Computed values

crystal	system	functional	remark	⁶⁷Zn quadrupole coupling constant (C_Q) [MHz]	EFG asymmetry parameter η
amorphous InGaZnO4 (cooled at 3 K/ps)	Zn atom (bonded to 4 O; 3.17 Å from the defect) at an O vacancy holding one H (charge +1; as H on metal; the missing O was bonded to 1 In, 1 Ga and 2 Zn; nearest metals Zn at 1.7 Å, Zn at 1.8 Å, Ga at 2.1 Å, In at 3.0 Å and Zn at 3.2 Å)	r²SCAN	such values missed their lab check; a learned potential made the glass; includes a lasting rearrangement of the glass	19.7	0.81